DFT results

ZnGaAlSe2TeS (P1) was studied in PBEsol, where its volume equals 24.4 Å³/atom.
RuCu2Pt2Pd4 (Imm2) was studied in PET-OMat-S (machine-learned potential), where its shear modulus (Hill average) equals 60.85 GPa, its Young's modulus (Hill average) equals 163.5 GPa, its Poisson's ratio (Hill average) equals 0.343, its longitudinal speed of sound in a polycrystal equals 4.387 km/s, its transverse speed of sound in a polycrystal equals 2.144 km/s and its elastic Debye temperature equals 293.7 K.
Within LDA, Sr2CaIrSe6 (P21/c) (remark: doubtful: it includes the strain energy of another functional's geometry) is found to have a formation energy of -1.12 eV/atom.
Au2Ag6Sb (Immm) was studied in BEEF-vdW, where its volume equals 19.5 Å³/atom.